Computed values

We ran DFT (PBEsol) on orthorhombic Al₂Ni₂Er₃Si₂ (Amm2) and found that its density is 7.81 g/cm³ and its states at Fermi level is 0.35 per eV per atom.

When rhombohedral CrLaO₃ (R3̄) is calculated with DFT (PBE), the density is 5.91 g/cm³, the energy above competing phases is 231 meV/atom and the cohesive energy is 6.09 eV/atom. Experiment gives CrLaO3 (Pnma) a density of 6.7 g/cm³.

When monoclinic MoVLa₂O₆ (P2₁/c) is calculated with r2SCAN+U, the density is 6.74 g/cm³ and the energy above competing phases is 8 meV/atom.

We ran r2SCAN meta-GGA on tetragonal GaRhRuGe₂ (P4̄c2) and found that its density is 9.05 g/cm³, its energy above competing phases is 13 meV/atom and its cohesive energy is 4.91 eV/atom.

When Li2CeAs2 (P-3m1) is calculated with DFT (PBE), the density is 4.66 g/cm³, the energy above competing phases is -17 meV/atom and the cohesive energy is 3.70 eV/atom.

When rhombohedral InLiSe₂ (R3̄m) is calculated with r2SCAN meta-GGA, the density is 5.35 g/cm³, the energy above competing phases is 65 meV/atom and the cohesive energy is 3.24 eV/atom. Experimentally, InLiSe2 (orthorhombic, Pna21) has a density of 4.47 g/cm³.

We ran DFT (PBE) on tetragonal InPd₆Y (P4/mmm) and found that its density is 10.21 g/cm³, its energy above competing phases is 43 meV/atom, its cohesive energy is 4.21 eV/atom and its states at Fermi level is 0.42 per eV per atom.

We ran DFT (PBE) on rhombohedral Al₄Fe₅Ce (R3̄m) and found that its density is 6.80 g/cm³, its energy above competing phases is 140 meV/atom, its cohesive energy is 4.47 eV/atom and its states at Fermi level is 0.64 per eV per atom.

When rhombohedral Bi₃Ga₂In₄ (R3̄m) is calculated with r2SCAN meta-GGA, the density is 8.19 g/cm³, the cohesive energy is 2.33 eV/atom and the states at Fermi level is 0.522 per eV per atom.

When orthorhombic RhRuCa (Cmcm) is calculated with r2SCAN meta-GGA, the density is 7.68 g/cm³, the energy above competing phases is 56 meV/atom, the cohesive energy is 4.81 eV/atom and the states at Fermi level is 0.81 per eV per atom.

We ran r2SCAN+rVV10 on tetragonal CuRu₂LiAs₂ (P4mm) (nonmagnetic calculation) and found that its density is 7.67 g/cm³, its cohesive energy is 4.56 eV/atom and its states at Fermi level is 0.296 per eV per atom.

When hexagonal ZnAuTa (P6₃/mmc) is calculated with r2SCAN meta-GGA, the density is 15.23 g/cm³, the energy above competing phases is 137 meV/atom, the cohesive energy is 4.34 eV/atom and the states at Fermi level is 0.69 per eV per atom.